Nb6PtGa in I4/mmm, (100) surface, 11.9 Å film by SG4 → electronic density of states near the Fermi level (within about 0.2 eV) 1.053 states/eV per atom